| Compound | Space group | System | Method | Remark | Result |
|---|---|---|---|---|---|
| gaseous OsF2 | - | name: osmium difluoride | ωB97M-V//ωB97X-D3(BJ) | - | cation relaxation energy (E_relaxed − E_neutral geometry) -0.09 eV; E(anion//anion) − E(anion//neutral) -0.03 eV |
| otherwise clean Si(001)-2×1 with one Ga atom at the nearest like top-layer site not bonded to the site | - | reaction H* + H* → H2(g) (recombinative desorption) at neighbouring atoms of two dimers in one row (Si-H and Si-H), 2.36 nm² cell | RPBE//r2SCAN+rVV10 | not checked against measurements; a bare dimer is flat rather than buckled in some state | ΔE_rxn (separated products) 1.38 eV; reaction energy to the adsorbed products, before desorption 1.94 eV |
| substitutional N on the O site in amorphous In-Zn-O (In:Zn = 1:3) | - | at an O site originally bonded to Zn at 1.96 Å, Zn at 1.96 Å, Zn at 1.99 Å, In at 2.18 Å | r2SCAN meta-GGA | a learned potential made the glass; not checked against measurements, and a related check on crystals missed; the RPA puts such levels lower in energy; one site in one model; may include the glass's own relaxation; in a larger cell the conduction band may take its electrons | transition level (+/-) below Ec 0.41 eV |
| rock-salt MgO | - | magnesium divacancy (V_Mg–V_Mg), in its lowest form at each charge | DD-r2SCAN | the pair may not be bound; not checked against measurements | Ω_rel for q = -3 with EF at the valence-band maximum 10.5 Å3; relaxation volume ΔV_rel of the -3 charge state, Fermi energy at the conduction band edge -20.6 Å3 |
| hexagonal SiC | P63mc, #186 | substitutional Ge on the Si site at the (4,4) quadruple Shockley stacking fault on the (0001) plane, 4H polytype, Zhdanov numbers counted towards the Si face, charge 0, relative to its hexagonal site in the bulk | PBEsol on rescaled r2SCAN geometries (VASP) | not checked against measurements | E_site (hexagonal stacking, 0.9 Å from the fault midplane toward the anion face) -0.001 eV; site energy ΔE in a cubic stacking environment, 1.6 Å from the centre of the planar defect towards the cation-terminated face 0.030 eV |
| substitutional Cl at the O site in a-InGaZnO with In:Ga:Zn = 5:1:6 | - | at an O site originally bonded to Ga at 1.82 Å, In at 2.13 Å, In at 2.19 Å, Fermi level at the conduction band minimum, against ½Cl2 and ½O2 | r2SCAN meta-GGA | a learned potential made the glass; not checked against measurements; one site in one model | defect formation energy, q = +1 1.14 eV |
| low-density a-InGaZnO4 model with ρ = 5.53 g·cm⁻³ | - | O atom (bonded to 3 Ga; 2.83 Å from the defect) at an O vacancy (charge 0; the missing O was bonded to 1 In, 1 Ga and 1 Zn; nearest metals Zn at 2.2 Å, In at 2.2 Å, Ga at 2.6 Å, Zn at 3.2 Å and Zn at 3.3 Å) | r2SCAN meta-GGA | such values missed their lab check; a learned potential made the glass; it may ionize in a larger cell; the sign means little, as η is near 1 | oxygen-17 quadrupolar coupling C_Q -3.56 MHz; asymmetry ηQ of the quadrupole coupling tensor 0.90 |
| amorphous Si3N4 with 4.3 NH2 and 4.3 NH per nm² | - | reaction N-H* + AlCl3 → N-AlCl2* + HCl, 1.16 nm² cell | HSE06-D3(BJ)//r2SCAN+rVV10 | r2SCAN+rVV10 missed its lab check on barriers; its edge-sharing tetrahedra may be unusually reactive; one patch of a glass that a learned potential made; the slab has a lower form | activation barrier from the adsorbed state 1.12 eV; ΔE‡ relative to the separated reactants -1.62 eV |
| cubic Ir | Fm-3m, #225 | in shear on (110) along [1-10], other stresses relaxed | r2SCAN meta-GGA | past the first instability in r2SCAN | volume strain εV under 14% applied shear strain 0.9 %; volume strain εV under 17.5% applied shear strain 1.4 %; volume strain εV under 21% applied shear strain 2.0 %; volume strain εV under 24.5% applied shear strain 2.6 %; volume strain εV under 28% applied shear strain 3.3 %; volume strain εV under 29.8% applied shear strain 3.7 % |
| tetragonal ScCu2 | I4/mmm, #139 | r2SCAN structure | HSE06 + Boltzmann transport with a constant mean free path | the same calculation in r2SCAN missed its lab check | ordinary Hall coefficient for B ∥ a and ωcτ ≪ 1 at 295 K (RH < 0 for electrons) -1.33 ×10⁻¹⁰ m³/C; normal Hall coefficient at 295 K in a weak magnetic field parallel to c (negative for n-type conduction) 2.51 ×10⁻¹⁰ m³/C; orientationally averaged weak-field ordinary Hall coefficient at 295 K -0.051 ×10⁻¹⁰ m³/C |
| pristine GaAs(110) | - | C atom (bonded to 3 H and C) of intact adsorbed EtOH, coverage 0.74 per nm² | HSE06 ΔSCF on r2SCAN+rVV10 geometries | its lab check passed, but had no case like this | EB(C 1s) (adsorbate-free surface E_vac = 0, calibrated to one experimental line) 290.43 eV |
| CHCHCHCHCC adsorbed on the Mo(110) surface | - | - | rev-vdW-DF2 | this method missed its lab check | ΔEf [CH4(g)/H2(g) reference] 4.36 eV |
| Si(111) covered by 1 ML H (one per top Si atom) | - | etch step (*Si)SiH2(OH) → *Si(OH) + SiH2(g) (SiH2 leaving), 1.15 nm² cell | RPBE//r2SCAN+rVV10 | r2SCAN+rVV10 missed its lab check on barriers; the products lie above the transition state; the saddle covers only part of the step | activation energy Ea 1.95 eV |
| Te(OH)2⁺ formation from gas-phase TeO(OH)2 (e⁻ + TeO(OH)2 → Te(OH)2⁺ + O + 2e⁻) | - | - | B2GP-PLYP-D3(BJ)//ωB97X-D3(BJ) | not checked against measurements | thermochemical threshold Eth(0 K) 12.42 eV |
| a Si dangling bond (backed by three N) with Al in place of the Si near the interface of SiO2 on Si3N4 | - | 2.0 Å into the amorphous Si3N4 from interface 1 | HSE06 hybrid DFT | one site in one model; a metastable level; the glass itself may hold the carrier; a nearby site is lower; a lower state of another sort isn't counted; this method missed its lab check | (-1/-2) charge transition level above the VBM of amorphous Si3N4 4.28 eV; (-2/-3) charge transition level above the VBM of amorphous Si3N4 4.17 eV |
| diamond (C) | - | aluminum substitutional, net spin 1 μB at charge 0 and 0 μB at charge -1 | r2SCAN meta-GGA | this method missed its lab check | acceptor level (0/-) above Ev 0.58 eV; acceptor level (0/-) below Ec 3.78 eV |
| pristine RuAl(110) | - | surface Ru atom (bonded to 6 Al and 4 Ru, and to 2 C of the adsorbate; 0.2 Å above the adsorbate-free surface's top heavy atom) beside intact adsorbed thiophene, coverage 1.00 per nm² | r2SCAN ΔSCF on r2SCAN+rVV10 geometries | its lab check passed, but had no case like this; at best metastable, as a reacted form is lower | Ru 3d5/2 binding energy shift relative to the substrate peak 0.31 eV; Ru 3d5/2 BE shift from the substrate line (initial-state part only) 0.32 eV; relaxation contribution to the Ru 3d5/2 chemical shift with respect to the substrate peak -0.01 eV |
| Hf0.5Zr0.5O2, tetragonal, S.G. P42/nmc, cation sites 3.12% La and 3.12% Ta | - | stress-free, one quasi-random Hf15Zr15LaTaO64 cell | r2SCAN meta-GGA | not checked against measurements; the tetragonal cell is distorted, and is tetragonal only on average | direction-averaged optical permittivity 4.83 |
| gas-phase protolysis Ru(CH3)Cp(CO)2 + CH3OH → Ru(CH3O)Cp(CO)2 + CH4 | - | - | r2SCAN-D4//ωB97X-D3(BJ) | the same calculation in ωB97M-V missed its lab check on transition metals' reaction enthalpies | ΔH_rxn at 298 K -8.0 kJ/mol |
| amorphous SiOCN network in which 11% of the atoms are hydrogen (simulation cell Si40O40N18C10H14) | - | reaction Si-O + HF → Si-F + H-O of one molecule with one Si-O bond, at one 1.66 Å bond picked as typical, with the attacked Si bonded to 2 O, 1 N and 1 C, and the leaving O to 2 Si at an angle of 120° to the bond, in the product | r2SCAN+rVV10 | the glass is a bond-switching model; the attacked bond doesn't fully break | atoms-in-molecules (AIM) charge on the Si undergoing attack 3.12 e; Bader effective charge of the departing O atom -1.50 e; QTAIM charge of the molecule's F atom -0.87 e; Bader charge of the transferred hydrogen 0.67 e |
| monoclinic HfO2 | P21/c | interstitial N next to interstitial N, charge -1, spin 1/2, about Ci symmetry, nucleus: O with 4 Hf at 2.15 to 2.26 Å, 4.54 Å from the atom with the most spin, mean of 2 alike | PBEsol on HSE06 geometries | - | isotropic part of the ¹⁷O hyperfine tensor -3.03 MHz; anisotropic ¹⁷O hyperfine coupling constant b (A∥ = a + 2b) -0.62 MHz; ¹⁷O quadrupolar coupling constant CQ -0.77 MHz; atomic spin population (Voronoi partitioning) 0.004 electrons |
| tetragonal CuAl2 | I4/mcm, #140 | Mg impurity, rich limits set by the pure elements or spontaneous vacancies, ignoring other compounds | RPBE on r2SCAN geometries | the same calculation in r2SCAN missed its lab check; this route is in doubt | equilibrium activation energy for diffusion by the Al vacancy mechanism, relative to its most stable site (Cu-rich limit) 1.55 eV; equilibrium activation energy for diffusion by the Al vacancy mechanism, relative to its most stable site (Al-rich limit) 1.77 eV |
| AlMe2Cl adsorbed on hydroxylated bixbyite In2O3(111), with 3.4 bridging OH per nm² | - | coverage 0.56 per nm², intact | RPBE-D3//r2SCAN+rVV10 | not checked against measurements; counts from the monomer, though the vapour can be largely dimers; at best metastable, as a reacted form is lower in r2SCAN+rVV10 | binding energy to the surface (negative if bound) -2.12 eV |
| alpha-MoTe2 | - | silicon-for-tellurium substitution | r2SCAN+rVV10 | - | QTAIM charge of the Si atom with the defect in the 0 charge state 0.10 e; QTAIM charge of the Si atom with the defect in the -1 charge state -0.07 e |
| the reaction CH2CH* → CH2* + CH* on Al/Ni-terminated NiAl(110) | - | - | RPBE//rev-vdW-DF2 | - | activation barrier relative to the adsorbed reactant 1.16 eV |
| Ga-Zn-O in the amorphous phase (Ga:Zn at. ratio 5:1) | - | Zn atom (bonded to 4 O at 1.97 to 2.10 Å), defect-free, quenched sample 2 | LAK on r2SCAN geometries | such values missed their lab check; a learned potential made the glass | ⁶⁷Zn quadrupole coupling constant (C_Q) 17.0 MHz |
| Ru(0001), with a quarter layer of O in hcp hollows (2×2) | - | surface Ru atom (bonded to 9 Ru, and to Cl of the adsorbate; 1.2 Å below the adsorbate-free surface's top heavy atom; one of 4 alike) beside reacted MoCl5 (split into Cl4Mo (on Ru) and Cl (on Ru)), coverage 0.99 per nm² | r2SCAN+rVV10 | other products may be lower | shortest Ru–Ru bond length 2.57 Å; longest Ru-Ru bond distance 2.71 Å; substrate–adsorbate bond distance d(Ru–Cl) 2.46 Å |
| tetragonal (P42/nmc) ZrO2 with uncompensated vacancies on 6.25% of the O sites | - | stress-free, Zr32O60 cell | HSE06 hybrid DFT | not checked against measurements | theoretical energy band gap (counting any defect levels) 1.56 eV |
| zinc-blende BP | F-43m, #216 | ruthenium-for-boron substitution, charge +1, no free-carrier scattering | PBEsol (partly with r2SCAN force constants) + T-matrix and Boltzmann transport | the same calculation in r2SCAN missed its lab check on dopants that give free carriers; from a small supercell, whose images affect the defect strongly | κL at 300 K with 1 × 10¹⁷ defects/cm³ 488 W/m-K; phononic thermal conductivity at 300 K with 1 × 10¹⁸ defects per cubic centimeter 449 W/m-K; κL at 300 K with 1 × 10¹⁹ defects/cm³ 334 W/m-K; κ_latt(300 K) at a defect concentration of 1×10²⁰ cm⁻³ 151 W/m-K; phonon thermal conductivity at 300 K and a defect density of 1 × 10²¹ cm⁻³ 44.8 W/m-K |
| amorphous Al2O3 with 7.2 OH per nm² | - | reaction O-H* + Hf(MeCp)2Me2 → O-Hf(MeCp)2Me* + CH4 (Hf(MeCp)2Me2 = dimethylbis(methylcyclopentadienyl)hafnium), 2.22 nm² cell, gas at 10 Pa | transition-state theory on HSE06-D3(BJ)//r2SCAN+rVV10 | not checked against measurements; one patch of a glass that a learned potential made; the slab has a lower form | Arrhenius activation energy for desorption of the gaseous product at 250 °C 0.15 eV; log10 k_des (k_des in s⁻¹) for the gaseous product at 250 °C 12.2 |
| zinc-blende BN | - | nickel in an interstitial position, neutral | PBEsol (partly with r2SCAN force constants) + T-matrix and Boltzmann transport | the same calculation in r2SCAN missed its lab check; rough, as it's largely extrapolated to long waves; rough, as a distortion around the defect is nearly unstable | phonon thermal conductivity at 300 K and a defect density of 1 × 10²¹ cm⁻³ 42.4 W/m-K |
| antipolar orthorhombic (Pbca) Hf0.5Zr0.5O2 with Ge on 3.12% of the cation sites | - | stress-free, one quasi-random Zr16Hf15GeO64 cell | r2SCAN+rVV10 | not checked against measurements | energy relative to the polar o-phase (Pca2_1) -3.1 meV per formula unit |